Computed values

Na4Sc3NpS8 (No. 166)
functional: r2SCAN shifted to the HSE06 gap
refractive index at 589 nm (across c): 2.92
refractive index at 589 nm (along c): 2.31

K3RuH7 (No. 42)
functional: r2SCAN shifted to the HSE06 gap
refractive index at 589 nm (along a): 1.81
refractive index at 589 nm (along b): 1.83
refractive index at 589 nm (along c): 1.80

Cs3(B12H12)Br (No. 166)
functional: r2SCAN shifted to the HSE06 gap
refractive index at 589 nm (across c): 1.79
refractive index at 589 nm (along c): 1.78

Na2ZnB6O11 (No. 15)
functional: r2SCAN shifted to the HSE06 gap
refractive index at 589 nm (nearly perpendicular to the bc plane): 1.54
refractive index at 589 nm (along b): 1.58
refractive index at 589 nm (at 5° from c): 1.61

CuHPO3·2H2O (P212121)
functional: r2SCAN shifted to the HSE06 gap
refractive index at 589 nm (along a): 1.63
refractive index at 589 nm (along b): 1.63
refractive index at 589 nm (along c): 1.59

K2NaThF8 (Pmmm)
functional: r2SCAN shifted to the HSE06 gap
refractive index at 589 nm (along a): 1.42
refractive index at 589 nm (along b): 1.55
refractive index at 589 nm (along c): 1.43

Cs2WI2Cl4 (I4/mmm)
functional: r2SCAN+U+rVV10 shifted to the HSE06 gap
refractive index at 589 nm (across c): 2.05
refractive index at 589 nm (along c): 2.17

Ga2TiF6 (P-3m1)
functional: r2SCAN+U+rVV10 shifted to the HSE06 gap
refractive index at 589 nm (across c): 2.26
refractive index at 589 nm (along c): 1.89

KCuHF6 (No. 1)
functional: r2SCAN shifted to the HSE06 gap
refractive index at 589 nm (at 46° from b): 1.71
refractive index at 589 nm (at 48° from c): 1.88
refractive index at 589 nm (at 48° from b): 1.92

Zr2RuPtSb2 (I-42d)
functional: r2SCAN shifted to the HSE06 gap
refractive index at 589 nm (across c): 4.97
refractive index at 589 nm (along c): 4.95

Fr2S2 (No. 71)
functional: r2SCAN+rVV10 shifted to the HSE06 gap
refractive index at 589 nm (along a): 1.84
refractive index at 589 nm (along b): 2.03
refractive index at 589 nm (along c): 1.85

Mo2O3(PO4)2 (No. 62)
functional: r2SCAN shifted to the HSE06 gap
refractive index at 589 nm (along a): 2.10
refractive index at 589 nm (along b): 2.16
refractive index at 589 nm (along c): 2.17

C12H20Cl2PdS2 (No. 2)
functional: r2SCAN+rVV10 shifted to the HSE06 gap
refractive index at 589 nm (at 30° from a): 1.74
refractive index at 589 nm (at 49° from b): 1.90
refractive index at 589 nm (at 31° from c): 1.91

K3CuTe2 (No. 167)
functional: r2SCAN+rVV10 shifted to the HSE06 gap
refractive index at 589 nm (across c): 1.98
refractive index at 589 nm (along c): 2.30

C15H17O4P (No. 4)
functional: r2SCAN+rVV10 shifted to the HSE06 gap
refractive index at 589 nm (along b): 1.67
refractive index at 589 nm (at 32° from a): 1.81
refractive index at 589 nm (at 21° from c): 1.84

K2MnPO3F4 (No. 14)
functional: r2SCAN+U shifted to the HSE06 gap
refractive index at 589 nm (along b): 1.48
refractive index at 589 nm (at 7° from a): 1.51
refractive index at 589 nm (nearly perpendicular to the ab plane): 1.53

ThNbN3 (No. 63)
functional: r2SCAN shifted to the HSE06 gap
refractive index at 589 nm (along a): 3.11
refractive index at 589 nm (along b): 2.92
refractive index at 589 nm (along c): 3.11

Co2Te3O7(SeO3) (No. 62)
functional: r2SCAN+U shifted to the HSE06 gap
refractive index at 589 nm (along a): 2.15
refractive index at 589 nm (along b): 2.22
refractive index at 589 nm (along c): 2.07

SrCaGaGeN (P21/m)
functional: r2SCAN shifted to the HSE06 gap
refractive index at 589 nm (at 20° from c): 2.76
refractive index at 589 nm (along b): 3.63
refractive index at 589 nm (at 38° from a): 3.61

Li2PbVCl6 (No. 146)
functional: r2SCAN+U shifted to the HSE06 gap
refractive index at 589 nm (across c): 1.93
refractive index at 589 nm (along c): 1.92

Na2LiSbCl6 (No. 146)
functional: r2SCAN+rVV10 shifted to the HSE06 gap
refractive index at 589 nm (across c): 1.97
refractive index at 589 nm (along c): 1.98

Li2MnBr4 (Cmmm)
functional: r2SCAN+U shifted to the HSE06 gap
refractive index at 589 nm (along a): 1.88
refractive index at 589 nm (along b): 1.89
refractive index at 589 nm (along c): 1.90

KZnPO4 (potassium zinc phosphate) (No. 33)
functional: r2SCAN shifted to the HSE06 gap
refractive index at 589 nm (along a): 1.57
refractive index at 589 nm (along b): 1.58
refractive index at 589 nm (along c): 1.59

BaSrSiSe4 (No. 11)
functional: r2SCAN+rVV10 shifted to the HSE06 gap
refractive index at 589 nm (perpendicular to the bc plane): 2.41
refractive index at 589 nm (along b): 2.43
refractive index at 589 nm (along c): 2.47

MoO2(OH)2·H2O (No. 7)
functional: r2SCAN+rVV10 shifted to the HSE06 gap
refractive index at 589 nm (at 21° from a): 1.93
refractive index at 589 nm (along b): 2.01
refractive index at 589 nm (at 34° from c): 2.02
experiment: MoO3(H2O)2 (sidwillite, P21/c): refractive index = 2.38 (at 589 nm, greatest principal value)

Cs2GeTe4 (No. 62)
functional: r2SCAN+rVV10 shifted to the HSE06 gap
refractive index at 589 nm (along a): 3.30
refractive index at 589 nm (along b): 3.05
refractive index at 589 nm (along c): 3.16

TbTmCu2O2Se2 (No. 99)
functional: r2SCAN shifted to the HSE06 gap
refractive index at 589 nm (across c): 2.82
refractive index at 589 nm (along c): 2.68

RbHoCdBr6 (P-31c)
functional: r2SCAN+rVV10 shifted to the HSE06 gap
refractive index at 589 nm (across c): 1.83
refractive index at 589 nm (along c): 1.81

Tl2PbSnF6 (No. 1)
functional: r2SCAN shifted to the HSE06 gap
refractive index at 589 nm (at 56° from a): 1.89
refractive index at 589 nm (at 57° from c): 1.93
refractive index at 589 nm (at 31° from b): 1.96

Cs6CaF8 (No. 148)
functional: r2SCAN shifted to the HSE06 gap
refractive index at 589 nm (across c): 1.53
refractive index at 589 nm (along c): 1.54

KGe3AsP2 (No. 26)
functional: r2SCAN+rVV10 shifted to the HSE06 gap
refractive index at 589 nm (along a): 3.57
refractive index at 589 nm (along b): 3.16
refractive index at 589 nm (along c): 3.68

Ca2TaN3 (No. 36)
functional: r2SCAN shifted to the HSE06 gap
refractive index at 589 nm (along a): 2.36
refractive index at 589 nm (along b): 2.30
refractive index at 589 nm (along c): 2.30